Simulation summary

| compound | space group | case | theory | remark | result |
|---|---|---|---|---|---|
| ordered Ga₀.₅Al₀.₅N | P3m1 | ordered P3m1 structure with 25% unlike-atom pairs | DFT (r2SCAN) | - | V/N 10.9 Å^3/atom |
| NbInF₃ | Pm-3m | - | DFT (LDA) | - | V/N 14.8 Å^3/atom |
| Sc₆AlSn | P4/mmm | [001], [100] shear strain component = +3% | DFT (PBEsol) | - | density of states within about 0.2 eV of the Fermi energy 1.637 states/eV per atom; energy relative to the unstrained structure 3.134 meV atom⁻¹; shearing stress (τ) 1.544 GPa |
| TiTaGe₂Si₂ | F222 | - | DFT (r2SCAN) | - | Debye characteristic temperature from elastic data 509.1 K |
| TaZn₂ | Fd-3m | - | r²SCAN+rVV10 | - | calculated E_gap 0.00 eV |
| Np₂Te₅ | P4₂/nmc | +1.5% uniaxial deformation along [110] | mBEEF | doubtful: the cells may be in different spin or electronic states, so their differences needn't come from the stated change | density of states within about 0.4 eV of the Fermi energy 1.091 states/eV per atom; near-E_F spin polarization 82.07 % |
| Y₂Pt₆B | Fm-3m | - | WC | - | calculated E_gap 0.00 eV |
| Hf₂CN | P4/nmm | - | r²SCAN-L | - | density of states within about 0.4 eV of the Fermi energy 0.181 states/eV per atom; configurational energy (Pmm2 ordering taken as zero) 11.45 meV atom⁻¹ |
| ordered Ba₀.₈Ca₀.₂Te | R-3m | - | B1WC | - | calculated E_gap 2.31 eV |
| ordered AlP₀.₂Sb₀.₈ | I-4 | - | TASK | doubtful | CBM effective mass 0.33 m_0 |
| Au3In2 | P-3m1 | - | rSCAN | doubtful: it includes the strain energy of another functional's geometry | enthalpy of formation -0.20 eV per atom |
| MnFe₂Pt₂Pd₅ | P4mm | - | optB88-vdW | - | density of states within about 0.2 eV of the Fermi energy 1.040 states/eV per atom; near-E_F spin polarization -28.03 %; maximum local spin moment 3.699 μ_B |